[ωB97M-V//ωB97X-D3(BJ)] the gas-phase dissociation Ir(SiH3)(CO) → Ir(SiH3) + CO (remark: not checked against measurements; unsure, as CCSD(T) disagrees; includes a large, rough spin-orbit shift): bond dissociation energy at 0 K = 2.16 eV
[r²SCAN on r²SCAN+rVV10 geometries] amorphous HfO2 surface at a coverage of 6.7 OH per nm², reacted Sn(NMe2)4 (turned into C8H25N4Sn (with H from the slab, on Hf and O)), surface coverage 0.84 nm⁻² (remark: one small patch, and a learned potential made the glass; other products may be lower): shift of the vacuum level by the adsorbate (relative to the adsorbate-free surface) = -0.47 eV
[HSE06 (partly with r²SCAN force constants) + T-matrix and Boltzmann transport] ZnInGaO4 [R3m, No. 160], vacancy on In's site, ordered host, defect charge -3, defect density 1E20/cm³, carrier scattering of phonons omitted, direction-averaged (remark: the same calculation in r2SCAN missed its lab check on dopants that give free carriers; the defect's scattering is probably a little low; the real, disordered material conducts heat much less well; a lower structure may have been missed; this charge state may not be the stable one): lattice thermal conductivity at 300 K (free paths limited by boundaries to 20 nm) = 4.60 W/(m K), lattice thermal conductivity at 300 K (free paths limited by boundaries to 100 nm) = 7.37 W/(m K), lattice thermal conductivity at 300 K (free paths limited by boundaries to 1000 nm) = 11.8 W/(m K)
[rev-vdW-DF2] substitutional O on one Si site 0.5 Å below the Si-terminated (112) surface of tetragonal WSi2, O displaced from the lattice site after relaxation (remark: this method missed its lab check on pure metals): substitution energy (O taken from gaseous H2O minus H2, Si returned to solid Si) = 0.01 eV, segregation energy (from the like site 4.4 Å deep, negative if this site is favored) = -3.29 eV
[HSE06 on r²SCAN geometries] amorphous indium gallium zinc oxide with an atomic ratio of In:Ga:Zn = 3:1:2, In atom (with a share of the trapped electrons; neighbours O at 2.14, 2.15, 2.19, 2.25 and 2.41 Å; nearest metal In at 2.85 Å; 1.7 Å from the defect) at an O vacancy (charge 0; the missing O was bonded to 2 In, 1 Ga and 1 Zn; nearest metals In at 1.5 Å, In at 1.7 Å, Ga at 2.3 Å, Zn at 2.9 Å and Ga at 3.4 Å) (remark: such values missed their lab check, which had only other elements; a learned potential made the glass; includes a lasting rearrangement of the glass): quadrupole coupling C_Q of ¹¹⁵In = -128 MHz, field-gradient asymmetry η = 0.71
[HSE06] hydrogen interstitial near the heterointerface of an amorphous Al2O3 film on amorphous In3GaZn2O8, 5.8 Å from interface 1 in a-Al2O3, bonded to 1 O for q = +1 and to 2 Al for q = -1 (remark: one site in one model; one charge is only metastable; its depth differs with its charge; this method missed its lab check): transition level above valence band of amorphous In3GaZn2O8 (+1/0) = 5.20 eV, transition level below conduction band of amorphous In3GaZn2O8 (+1/0) = -2.93 eV, transition level above valence band of amorphous Al2O3 (+1/0) = 5.31 eV, transition level below conduction band of amorphous Al2O3 (+1/0) = 0.13 eV, transition level above valence band of amorphous In3GaZn2O8 (+1/-1) = 3.53 eV, transition level below conduction band of amorphous In3GaZn2O8 (+1/-1) = -1.26 eV
[r²SCAN ΔSCF] amorphous In-Ga-Zn oxide (In:Ga:Zn = 2:1:3), Zn atom (neighbours O at 1.92, 2.09 and 2.13 Å; H at 1.54 Å; nearest metal Zn at 3.04 Å; 1.54 Å from the defect) at an O vacancy holding one H (charge -1; as H on metal; the missing O was bonded to 1 In, 2 Ga and 1 Zn; nearest metals Ga at 1.3 Å, In at 1.7 Å, Zn at 2.7 Å, Ga at 3.1 Å and Zn at 3.3 Å) (remark: not checked against measurements; a learned potential made the glass; metals trap two of the electrons, and in HSE06 such forms are almost never as stable as charge +1; without the cell's charged background, about 0.2 eV higher per unit of positive charge): core-level Zn 2p binding-energy shift (relative to its element's mean in the defect-free film) = -0.06 eV
[transition-state theory on HSE06-D3(BJ)//r²SCAN+rVV10] methylated amorphous SiO2 (a model of SiOCH), with 2.8 Si-CH3 and 1.4 OH per nm², reaction O-H* + RuCpEt(CO)2 → O-Ru(C5H5)(CO)2* + C2H6 (RuCpEt(CO)2 = dicarbonyl(cyclopentadienyl)(ethyl)ruthenium) at a full inhibitor layer of (dimethylamino)trimethylsilane (bound by SiMe3(NMe2) + H* → SiC3H9* + C2H7N; 0.7 per nm²), 1.45 nm² cell, gas at 10 Pa (remark: not checked against measurements; a higher saddle may lie on the way; an unconfirmed saddle; one patch of a glass that a learned potential made; the slab may have a lower form; with estimated vibrations): log10 of the rate constant of the reaction from the adsorbed state in s⁻¹ (250 °C) = -15.2
[ωB97M-V//ωB97X-D3(BJ)] gas-phase dissociation SiF2(NEt2) → SiF(NEt2) + F (remark: not checked against measurements): bond dissociation energy at 0 K = 4.33 eV
[B2GP-PLYP-D3(BJ)//ωB97X-D3(BJ)] gas-phase dissociative ionization e⁻ + WMe → W⁺ + CH3 + 2 e⁻ (remark: not checked against measurements): thermochemical threshold energy at 0 K = 10.27 eV
[PW6B95-D3(BJ)//ωB97X-D3(BJ)] gas-phase reaction Ru(C2H5)Cp(CO)2 + cyclo[NHSiH2NHSiH2] → Ru(cyclo[NSiH2NHSiH2])Cp(CO)2 + C2H6, second reactant: a molecular model of a silazane ring of two Si; surface modeled: silicon nitride (remark: not checked against measurements; a structure keeps a stray imaginary mode): activation enthalpy at 298 K (from separated reactants, singlet path) = 216.9 kJ/mol
[LC-ωPBE-D3(BJ)/SMD//B3LYP-D4] F⁻-induced Si–H bond scission in the SiGe model cluster SiH(GeH3)2–H in water, associative pathway, 3 additional explicit waters, etchant concentration 1 mol/L (remark: this method missed its lab check): Gibbs energy of the reactant complex relative to the separated reactants (25 °C) = 34.5 kJ/mol, Gibbs energy of the first transition state relative to the separated reactants (Si-F forms, 25 °C) = 63.9 kJ/mol, Gibbs energy of the intermediate relative to the separated reactants (adduct, 25 °C) = 60.3 kJ/mol, Gibbs energy of the second transition state relative to the separated reactants (Si-H breaks and H transfer, 25 °C) = 127.6 kJ/mol, Gibbs energy of the product complex relative to the separated reactants (25 °C) = -0.1 kJ/mol
[r²SCAN with HSE06 band edges] t-ZrO2, Bi-on-Zr substitution (remark: spin-orbit coupling matters here, and is left out; the host's gap may be too narrow; this method missed its lab check): transition level above valence band (+1/-1) = 2.18 eV, transition level below conduction band (+1/-1) = 3.53 eV
[r²SCAN+rVV10] 2×1-reconstructed Si0.5Ge0.5(100) surface, one F per dimer atom, etch step (*Ge)2(*SiF)GeF + HF(g) → (*Ge)2GeF2 + *SiHF (HF breaking the Ge-Si dimer bond), 1.22 nm² supercell (remark: one random arrangement of the alloy): length of the new Ge-F bond in the product = 1.73 Å, length of the new Si-H bond in the product = 1.48 Å
[HSE06] Si•(Si₂O) dangling bond near the SiO2/Si0.75Ge0.25(001) interface with the Si0.75Ge0.25 held to the Si in-plane lattice, 0.7 Å into the Si0.75Ge0.25 from interface 2, total charge +1, reaction: among the atoms of Si-H + H on an anion, a step that breaks O-H and forms H-H (remark: one path at one site in one model; a more direct path may be much lower; the H2 is bound to the site; this method missed its lab check): forward barrier = 0.21 eV, reverse barrier = 0.06 eV
[B2GP-PLYP-D3(BJ)//ωB97X-D3(BJ)] gas-phase ion-pair formation e⁻ + HfCp(OMe)3 → Hf(OMe)3⁺ + Cp⁻ + e⁻ (remark: not checked against measurements): thermochemical threshold energy at 0 K = 8.35 eV
[r2SCAN] amorphous In-Ga-O with In:Ga = 1:1, O atom (bonded to 1 In and 2 Ga; 2.97 Å from the defect) at interstitial H (charge -1; as H on metal; nearest metals In at 1.9 Å, In at 2.0 Å, Ga at 2.6 Å, In at 2.9 Å and Ga at 3.4 Å) (remark: such values missed their lab check; a learned potential made the glass; usually not the lowest form at this charge; includes a lasting rearrangement of the glass): quadrupole coupling C_Q of ¹⁷O = -4.19 MHz, field-gradient asymmetry η = 0.70
[a mean-field microkinetic model on optB88-vdW//rev-vdW-DF2 (worse than guessing on published processes)] Co(0001) surface under thermal ALD of Co with CoCl2, O2 and NH3 supplied in turn, doses: 10 Pa for 2 s then 100 Pa for 10 s then 100 Pa for 10 s, with 5 s purges (remark: this model missed its lab check; growth may be false or begin too cold, as the functionals may put it too far downhill; self-limited growth, with solid Co3O4 favoured): net Co growth per cycle (300 °C) = 1.0 atoms/nm²
[scalar-relativistic r²SCAN] an isolated pair of neutral Tl and Bi atoms, lowest electronic state found, spin-unrestricted (remark: spin-contaminated, so the true ground state's may differ): net number of unpaired spins (0.45 Å apart) = 0.00
[optB88-vdW//rev-vdW-DF2] the reaction 1/2 Mo(s) + H2O(g) → 1/2 MoO2(s) + H2(g) (remark: not checked against measurements): electronic reaction energy = -0.90 eV, reaction free energy with each gas at 1 bar (200 °C) = -0.86 eV, reaction free energy with each gas at 1 bar (300 °C) = -0.81 eV, reaction free energy with each gas at 1 bar (400 °C) = -0.77 eV
[LAK on r²SCAN geometries] Ga2O3 (amorphous), Ga atom (bonded to 5 O; to 4 O without the defect; 3.97 Å from the defect) at an O vacancy holding one H (charge -1; as H on metal; the missing O was bonded to 3 Ga; nearest metals Ga at 1.1 Å, Ga at 1.6 Å, Ga at 2.5 Å, Ga at 3.1 Å and Ga at 3.4 Å) (remark: such values missed their lab check; a learned potential made the glass; metals trap two of the electrons, and in HSE06 such forms are almost never as stable as charge +1): quadrupole coupling C_Q of ⁷¹Ga = 17.8 MHz
[r²SCAN (VASP)] GaP [F-43m], Sb on Ga's site at the antiphase boundary on (110), after sliding sideways from the ideal structure, charge 0: Bader charge of Sb (on the site nearest the fault plane) = 0.4 e, shortest Sb-P distance (on the site nearest the fault plane) = 2.527 Å, displacement of Sb off its site (on the site nearest the fault plane) = 0.31 Å, Bader charge of Sb (far from the fault) = 0.8 e, shortest Sb-P distance (far from the fault) = 2.603 Å, displacement of Sb off its site (far from the fault) = 0.26 Å
[r²SCAN+SOC] LaAuSb2 [P4/nmm, No. 129], relaxed using the r2SCAN functional (remark: without dispersion, so weakly bound layers or chains may lie too far apart): product ρλ of resistivity and mean free path (constant mean free path, along a) = 18.4 ×10⁻¹⁶ Ω m², product ρλ of resistivity and mean free path (constant mean free path, along c) = 207 ×10⁻¹⁶ Ω m², product ρλ of resistivity and mean free path (constant mean free path, from the conductivity's mean over directions) = 26.4 ×10⁻¹⁶ Ω m²
[scalar-relativistic MP2] an isolated pair of neutral Mn and Cs atoms, lowest electronic state found, relative to the separate atoms (remark: not checked against measurements): interaction energy (2.8 Å apart) = 1.148 eV, interaction energy (3 Å apart) = 0.685 eV, interaction energy (3.25 Å apart) = 0.295 eV